First-principles data

HfI4 + SiHCl3 → Hf(SiCl3)I3 + HI (silylation, gas phase); ωB97X-D3(BJ); activation entropy at 298 K and 1 bar relative to the separated reactants on the singlet surface -162.7 J/(mol K); ΔE_ZPE (singlet TS minus separated reactants) -7.2 kJ mol⁻¹
ZrSi2 (space group Cmcm), free-standing 0.99 nm thick (010) film, 6 atomic layers, both faces Si-terminated and cut 2.14 Å above the next Zr layer, 300 K, current along [001]; PBEsol on rescaled r²SCAN geometries (remark: not checked against measurements); ballistic conductance per unit width G/W 10.4 G₀/nm; G_ballistic/A 0.823 ×10¹⁵ S/m²; (G_bal/A)/(G_bal/A)_bulk 2.18; electrical conductivity normalized to the bulk value for the same constant relaxation time 1.44
OsAl (space group Pm-3m), I trapped at a vacancy of Os, I next to 8 Al and 6 Os; RPBE on rescaled r²SCAN geometries (remark: not checked against measurements; the lowest interstitial has a host atom off its site, which may take a high barrier to reach; the small cell strains the interstitial, raising its energy); ZPE-uncorrected E_bind(I_i–vacancy) with attraction taken as positive 6.95 eV; I–vacancy binding energy (relative to interstitial I, positive for attraction, with r2SCAN ZPE correction) 6.96 eV
gaseous SePhCl, name: chloro(phenyl)selenium; binary-encounter-Bethe (BEB) theory on G0W0 levels//ωB97X-D3(BJ) (remark: not checked against measurements); total electron impact ionisation cross-section at 70 eV 21.6 Å²; total electron impact ionisation cross-section at 100 eV 20.6 Å²; total electron impact ionisation cross-section at 200 eV 15.9 Å²; total electron impact ionisation cross-section at 500 eV 9.14 Å²; total electron impact ionisation cross-section at 1000 eV 5.49 Å²